Computed values

## monoclinic gallia, Na-for-Ga substitution, octahedral Ga site, neutral
HSE06 results
remark: rough, as an atom is too loosely held to be harmonic
spring constant for stretching between sodium and the closest oxygen atom: 6.9 eV/Å²
bond-stretching force constant between sodium and its 2nd closest oxygen atom: 4.8 eV/Å²
Na–O bond-stretching force constant k (3rd closest O atom): 4.0 eV/Å²
Na–O stretching force constant for the 4th nearest O atom: 2.2 eV/Å²
Na–O stretching force constant for the 5th nearest O atom: 1.9 eV/Å²
Na–O stretching force constant for the 6th nearest O atom: 1.5 eV/Å²